Simulation summary

Formula & Space group & System & Method & Remark & Result \\
\hline
Nb4ReMo & Cmmm & at p = 1.5 GPa & r²SCAN-L & - & density of states within about 0.2 eV of the Fermi energy 0.590 states/eV per atom \\
Ba4Ni & Pm-3m & - & r²SCAN+SOC & - & density of states within about 0.2 eV of the Fermi energy 0.790 states/eV per atom \\
Ta5Mn2 & C2/m & - & r²SCAN+rVV10 & - & density of states within about 0.2 eV of the Fermi energy 0.515 states/eV per atom \\
Au2Al & Immm & with the lattice vectors of Cd2Al & HSE06 & - & density of states within about 0.2 eV of the Fermi energy 0.305 states/eV per atom; mean magnitude of the group velocity on the Fermi surface 11.52 10⁵ m/s \\
NiAuIn & Imma & +1.6% axial strain along [010] at fixed cross-section & WC & - & density of states within about 0.2 eV of the Fermi energy 0.459 states/eV per atom; strain energy 1.875 meV atom⁻¹; longitudinal stress in uniaxial tension (+) or compression (−) 2.111 GPa \\
ordered AmAs0.25P0.75 & Pm-3m & - & LDA & - & density of states within about 0.2 eV of the Fermi energy 1.658 states/eV per atom; spin polarisation near the Fermi level 98.55 %; maximum local spin moment 5.747 Bohr magnetons \\
ScInCS & P2/m & - & LAK & - & density of states within about 0.2 eV of the Fermi energy 0.081 states/eV per atom \\
Mn2Ge & P6_3/mmc & -3% axial strain along [0001] at fixed cross-section & r2SCAN & - & density of states within about 0.2 eV of the Fermi energy 0.674 states/eV per atom; spin polarisation near the Fermi level -23.72 %; maximum local spin moment 2.725 Bohr magnetons \\
Ir3CuAl6 & P3m1 & biaxial ε∥ = -2%, (0001) plane & r2SCAN & - & density of states within about 0.2 eV of the Fermi energy 0.343 states/eV per atom; average in-plane stress (σxx + σyy)/2 (tensile > 0) -6.440 GPa \\
Ti8W & I4/mmm & with the lattice vectors of V8W & HSEsol & - & density of states within about 0.2 eV of the Fermi energy 1.088 states/eV per atom \\
Ni4Ag5Cu & P4/mmm & - & PBEsol & - & density of states within about 0.2 eV of the Fermi energy 1.056 states/eV per atom; spin polarisation near the Fermi level -43.98 %; G_Hill 51.30 GPa; Hill Young's modulus EH 138.8 GPa; elastic constant C11 229.9 GPa; elastic constant C12 101.1 GPa \\
KPtH3 & P6_3/mmc & - & HISS & doubtful & density of states within about 0.2 eV of the Fermi energy 0.068 states/eV per atom \\